First-principles data

sodium octafluorotantalate in C2/c was studied in DFT (PBEsol), where its calculated band gap equals 5.11 eV.